Simulation summary

## one Mn atom on free-standing monolayer 1T-HfSe2 with two Se vacancies, one in each face and as close as they can be, where it lands, in a periodic sheet of 46 atoms
r2SCAN+rVV10 results
E_HOMO vs. vacuum level on the side with the atom: -4.76 eV
E_LUMO − E_vac (atom side): -4.65 eV

## free-standing (-101) slab of monoclinic (P21/c) Hf0.5Zr0.5O2 with 16 cation layers, Hf and Zr in alternate planes, bare
r2SCAN+rVV10 results
remark: not checked against measurements
vertical distance from cation layer 1 to cation layer 2, counted from the surface and averaged over the upper and lower faces: 1.787 Å
vertical distance from cation layer 2 to cation layer 3, counted from the surface and averaged over the upper and lower faces: 1.938 Å
vertical distance from cation layer 3 to cation layer 4, counted from the surface and averaged over the upper and lower faces: 1.999 Å
vertical distance from cation layer 4 to cation layer 5, counted from the surface and averaged over the upper and lower faces: 1.956 Å
vertical distance from cation layer 5 to cation layer 6, counted from the surface and averaged over the upper and lower faces: 1.975 Å
vertical distance from cation layer 6 to cation layer 7, counted from the surface and averaged over the upper and lower faces: 1.973 Å

## gas-phase reaction Cd(NMe2) → Cd + NMe2
a collision-limit estimate on r2SCAN-D4//PBE0-D3(BJ) results
remark: not checked against measurements
upper bound on log10(k∞/s⁻¹) at 200 °C: 12.7
upper bound on log10(k∞/s⁻¹) at 300 °C: 13.1

## amorphous HfO2 with 6.7 OH/nm², (cyclopentadienyl)tris(dimethylamido)hafnium adsorbed on a full inhibitor layer of HCOOH (bound by HCOOH + OH* → CHO2* + H2O; 6.7 per nm²), 1.19 nm² cell
r2SCAN+rVV10 results
remark: not checked against measurements; one patch of a glass that a learned potential made
ΔE_ads for the molecularly adsorbed state (negative = stable): -1.05 eV

## low-density amorphous InGaZnO4 (5.53 g/cm³), Zn atom (bonded to 5 O; to 4 O without the defect; 2.99 Å from the defect) at an O vacancy (charge +2; the missing O was bonded to 1 In, 1 Ga and 1 Zn; nearest metals Zn at 2.4 Å, In at 2.5 Å, Ga at 2.7 Å, Zn at 3.0 Å and In at 3.2 Å)
LAK on r2SCAN geometries results
remark: such values missed their lab check; a learned potential made the glass
C_Q(⁶⁷Zn): -21.2 MHz

## Li2Pd3B [P4332], r2SCAN structure
PBEsol + Boltzmann transport with a constant mean free path results
remark: not checked against measurements
orbital magnetoresistance with the field perpendicular to the current (three-axis average, field × mean free path = 100 T nm): 3.5 %
orbital magnetoresistance with the field perpendicular to the current (three-axis average, field × mean free path = 1000 T nm): 110 %
orbital Δρ/ρ (B ∥ I, three-axis average, Bℓ = 100 T nm): 1.7 %
orbital Δρ/ρ (B ∥ I, three-axis average, Bℓ = 1000 T nm): 24 %

## cubic Y2O3, Mn incorporated on the Y sublattice, in its lowest form at each charge
DFT-HSE06 results
remark: the supercell may bias an open shell's anisotropy; not checked against measurements
change in charged-state formation energy at E_F = VBM, q = -1, hydrostatic ΔV/V = -1.5%: -39 meV
change in charged-state formation energy at E_F = VBM, q = -1, hydrostatic ΔV/V = +1.5%: 33 meV
formation energy relative to the unstrained crystal at -2% biaxial strain in the (001) plane, most stable orientation, defect charge -1, Fermi energy at the valence band edge: -103 meV
formation energy relative to the unstrained crystal at +2% biaxial strain in the (001) plane, most stable orientation, defect charge -1, Fermi energy at the valence band edge: -31 meV
strain-induced shift in formation energy for the lowest-energy defect orientation, uniaxial stress along [110], -1% strain, q = -1, E_F = E_VBM: -31 meV
strain-induced shift in formation energy for the lowest-energy defect orientation, uniaxial stress along [110], +1% strain, q = -1, E_F = E_VBM: -13 meV

## polar Pca2₁ ZrO2 containing Ba on 6.25% of cation sites together with compensating O-site vacancies on 3.12% of O sites, (111) film at -2% biaxial strain, one quasi-random Zr30Ba2O62 cell
DFT (LDA) results
remark: not checked against measurements
a: 5.218 Å
b: 4.970 Å
c lattice parameter: 5.048 Å

## otherwise H-covered Si(001)-2×1, with one P atom just under the site, reaction Cl* + H* → HCl(g) (recombinative desorption) at the two atoms of one dimer (Si-Cl and Si-H), 2.36 nm² cell
r2SCAN+rVV10 results
remark: this method missed its lab check on barriers
E_a: 2.08 eV
barrier for the back reaction of the adsorbed products: 0.11 eV
energetic span of the reaction path, desorption included (largest rise from any state to a later one): 2.17 eV

## CH3C(CH3)OH* → CH3C(CH2)OH* + H* on Co(0001)
r2SCAN+rVV10//rev-vdW-DF2 results
remark: not checked against measurements
reaction energy with each species adsorbed separately: -0.70 eV

## Si(100)-(2×1) surface with one OH and one H per dimer and all OH groups aligned on one side of the row, reaction O-H* + HfCl4 → O-HfCl3* + HCl, 1.18 nm² cell, gas at 10 Pa
transition-state theory on ωB97M-V//r2SCAN+rVV10 results
remark: r2SCAN+rVV10 missed its lab check on sticking probabilities
Arrhenius activation energy of the reaction from the adsorbed state at 250 °C: 0.70 eV
log k (base 10, k in s⁻¹) for the surface reaction from the adsorbed state at 250 °C: 5.8
log10 of the reverse rate constant in s⁻¹ at 250 °C: 11.2
lg of the reactive collision probability at the surface at 250 °C: 0.0

## gas-phase reaction SnCl3(NHMe) → SnHCl3 + HN=CH2
ωB97M-V//PBE0-D3(BJ) results
remark: not checked against measurements
ΔH^‡(298 K), single step: 254.0 kJ/mol
ΔG^‡ for one step at 298 K, 1 bar: 258 kJ/mol
ΔG^‡ for one step at 500 K, 1 bar: 261 kJ/mol
ΔG^‡ for one step at 700 K, 1 bar: 263 kJ/mol

## gaseous Ir(OAc)2, name: bis(acetato)iridium
B2GP-PLYP-D3(BJ)//ωB97X-D3(BJ) results
remark: not checked against measurements; an electronic state is unsure
vertical ionization energy: 8.22 eV

## dehydrated surface of amorphous SiO2 bearing strained, exposed Si centers and 1.4 free OH groups per square nanometer, reaction [C6H6N]* + Ru(tmm)(CO)3 → [C6H6N]Ru(tmm)(CO)2* + CO (Ru(tmm)(CO)3 = tricarbonyl(trimethylenemethane)ruthenium) at a full inhibitor layer of aniline (bound by aniline → C6H6N* + H*; 1.4 per nm²), 1.45 nm² cell
ωB97M-V//r2SCAN+rVV10 results
remark: not checked against measurements; an unconfirmed saddle; one patch of a glass that a learned potential made; the slab has a lower form
TS energy relative to separated reactants: 1.00 eV
activation energy from the adsorbed state: 1.71 eV

## BaAuSn3 [I4mm, #107], r2SCAN structure
r2SCAN + SOC results
resistivity–mean free path product for transport along a, constant-λ approximation: 20.0 ×10⁻¹⁶ Ω m²
(ρ₀λ)_c, constant mean free path: 82.1 ×10⁻¹⁶ Ω m²
ρλ product (constant mean free path, from the direction-averaged conductivity): 26.7 ×10⁻¹⁶ Ω m²

## gas-phase dissociation TiCl4(NMe3) → TiCl3(NMe3) + Cl
B2GP-PLYP-D3(BJ)//ωB97X-D3(BJ) results
remark: not checked against measurements
energy required to break the bond at T = 0 K: 3.18 eV

## bare W(110), reaction Ru(tmm)(CO)3 → Ru(tmm)(CO)2* + CO* (Ru(tmm)(CO)3 = tricarbonyl(trimethylenemethane)ruthenium) at a full inhibitor layer of trimethoxy(propyl)silane (bound by Si(nPr)(OMe)3 → SiC5H13O2* + CH2O* + ½ H2; 2.0 per nm²), 1.48 nm² cell, gas at 10 Pa
transition-state theory on rev-vdW-DF2//r2SCAN+rVV10 results
remark: not checked against measurements; a spectator ligand has slipped on or left its metal; from a constrained structure, not a true saddle; other bonds change too; the inhibitors move aside, over an unknown barrier; the top may be a constrained point on the way into the layer; with estimated vibrations
log10 of the reverse rate constant in s⁻¹ at 250 °C: 0.5

## gaseous CoHI(CO)2(NO)
PBE0-D3(BJ)//ωB97X-D3(BJ) results
remark: spin-contaminated
spin-state energy of the triplet with respect to the singlet: 54.7 kJ/mol

## gas-phase abstraction Ir(MeCp)(chd) + CH3 → Ir(cyclo[CH2CHCHCHCHCH])(MeCp) + CH4, chd: 1,3-cyclohexadiene
transition-state theory with Eckart tunneling on ωB97M-V//ωB97X-D3(BJ) results
remark: not checked against measurements
high-pressure-limit log₁₀(reaction efficiency per collision) at 100 °C: -8.7
high-pressure-limit log₁₀(reaction efficiency per collision) at 200 °C: -7.9
high-pressure-limit log₁₀(reaction efficiency per collision) at 300 °C: -7.3
high-pressure-limit log₁₀(reaction efficiency per collision) at 400 °C: -6.9

## Mo at the Σ11 (113)[1-10] symmetric tilt grain boundary in fcc Ir, substituting for Ir, 8.16 solute atoms per nm²
LAK + Landauer transport results
remark: the same calculation in r2SCAN missed its lab check on pure metals' clean boundaries; the solute hardly binds there; the solute's site lies off the boundary plane; may not be converged
change in specific resistance relative to the clean grain boundary: 0.492 fΩ m²
areal resistance: 0.790 fΩ m²
mean electron reflection probability: 61.3 %
specific Landauer conductance (per unit area): 0.7756 ×10¹⁵ S/m²

## β-Mo2N(001) surface reaction Mo(NH)F6(ad) + H(ad) → Mo(NH)F5(ad) + HF(ad) (Mo/N termination)
rev-vdW-DF2 results
remark: this method missed its lab check; only an estimate, as no saddle converged
E_TS − E_IS, with the reactants adsorbed separately as the initial state: 1.22 eV

## H-containing amorphous SiBCN (8 at.% H, simulated as Si28B24N54C8H10), reaction Si-C + NH3 → Si-NH2 + H-C of one molecule with one Si-C bond, at one 1.77 Å bond picked for a low transition state and for a low product, with the attacked Si bonded to 2 N and 1 C, and the leaving C to 1 B and 2 Si at angles of 110° and 117° to the bond, in the product
r2SCAN+rVV10 results
remark: the glass is a bond-switching model; other bonds change too; the attacked bond doesn't fully break
distance between the attacked Si and the leaving C: 1.92 Å
internuclear distance r between the attacked silicon and the nitrogen of the attacking molecule: 1.72 Å
internuclear distance r from the transferred H to the N of the attacking molecule: 2.97 Å
distance of the transferred hydrogen atom from the leaving carbon atom: 1.11 Å

## adsorption system of SF4 on hydroxylated Al2O3(0001) (α phase), 15.3 bridging OH nm^-2, coverage 0.73 per nm², intact
r2SCAN+rVV10 results
minimum S-O distance between adsorbate S and surface O: 2.41 Å
shortest O-H···F hydrogen bond length, from surface H to acceptor F: 1.93 Å
largest change in S-F bond length on adsorption: 0.069 Å

## P42/nmc HfO2 containing 6.25 cation% Y, 3.12 cation% Si and compensating vacancies on 1.56% of O sites, stress-free, one quasi-random Hf29Y2SiO63 cell
HSE06 on r2SCAN+rVV10 geometries results
remark: not checked against measurements
ΔE_HOMO relative to the polar Pca2_1 phase, aligned at the anions: -0.11 eV
anion-aligned conduction band edge, with the polar Pca21 phase's conduction band edge as zero: 0.37 eV

## GaN [P63mc, #186], wurtzite structure, under a constant hydrostatic pressure of 4 GPa, in tension along [0001], other stresses relaxed, stress and strain counted from the hydrostatic state
DFT-r2SCAN results
strain enthalpy at 15% tensile strain: 247.9 meV per atom
strain enthalpy at 16.2% tensile strain: 280.9 meV per atom
strain enthalpy at 17.5% tensile strain: 312.8 meV per atom

## (10-14)-oriented NiCl2 surface, top Ni atom (originally bonded to 5 Cl) carrying 1 CH3CN, 1.44 nm² cell
r2SCAN+rVV10 results
Bader charge q of the nickel atom: 1.18 e
total Bader charge on the ligands: 0.06 e
outward shift of the Ni atom: 0.24 Å
minimum bond length of the Ni atom to the surface: 2.36 Å
number of bonds anchoring the nickel atom to the surface that remain: 5

## Ga⁺ + OAc⁻ ion-pair channel in electron collisions with gas-phase Ga(OAc)
r2SCAN-D4//ωB97X-D3(BJ) results
remark: not checked against measurements
reaction threshold energy from thermochemistry at 0 K: 7.72 eV

## non-crystalline In–Ga–Zn oxide with [In]:[Ga]:[Zn] = 1:2:1, O atom (bonded to 1 In and 2 Ga; 3.35 Å from the defect) at an O vacancy (charge +2; the missing O was bonded to 3 Ga; nearest metals Ga at 2.5 Å, Ga at 2.7 Å, Ga at 3.3 Å, Zn at 3.3 Å and Zn at 3.4 Å)
DFT-r2SCAN results
remark: not checked against measurements; a learned potential made the glass; includes a lasting rearrangement of the glass; without the cell's charged background, about 0.2 eV higher per unit of positive charge; with the core hole its sign may differ
O 1s binding energy shift in the initial-state approximation, relative to the O mean in the pristine film: 0.28 eV
initial-state O 1s core-level binding energy shift relative to the same atom in the defect-free structure: 0.26 eV

## non-crystalline In–Ga–Zn oxide with [In]:[Ga]:[Zn] = 3:1:2, In atom (with a share of the trapped electrons; neighbours O at 2.16, 2.17 and 2.18 Å; nearest metal Zn at 3.11 Å; 2.23 Å from the defect) at an O vacancy holding one H (charge -1; as H on metal; the missing O was bonded to 2 In and 1 Ga; nearest metals Ga at 1.8 Å, In at 2.2 Å, In at 2.4 Å, Ga at 3.4 Å and Zn at 3.5 Å)
DFT-r2SCAN results
remark: such values missed their lab check, which had only other elements; a learned potential made the glass; it may ionize in a larger cell; metals trap two of the electrons, and in HSE06 such forms are almost never as stable as charge +1
¹¹⁵In C_Q: -197 MHz
EFG asymmetry parameter η: 0.51

## Hf-substituted Ruddlesden-Popper Sr2TiO4 (1 Hf on Ti sites per 4 f.u.), stress-free, space group P4/m, the ideal Ruddlesden-Popper cell's axes a ≤ b
DFT-PBEsol results
remark: the same calculation in PBEsol on the r2SCAN+rVV10 structure missed its lab check
optical relative permittivity parallel to a: 4.83
relative permittivity at optical frequencies for E ∥ b: 4.83
high-frequency dielectric constant along c: 4.66

## wurtzite AlN with 41.7% Sc on the cation sublattice, (0001) film at +3% biaxial strain, one quasi-random Al28Sc20N48 cell
DFT-PBEsol results
remark: the same calculation in r2SCAN+rVV10 missed its lab check
ε∞ (E ⊥ c): 5.75
high-frequency dielectric constant parallel to the c axis: 6.42

## tetragonal (P42/nmc) ZrO2 with Sr on 3.12% of the cation sites and compensating vacancies on 1.56% of the O sites, clamped to the polar phase's (111) plane at -3% biaxial strain, in its own lowest orientation, one quasi-random Zr31SrO63 cell
DFT-r2SCAN results
remark: not checked against measurements; the tetragonal cell is distorted, and is tetragonal only on average
average high-frequency dielectric constant ε_∞: 4.85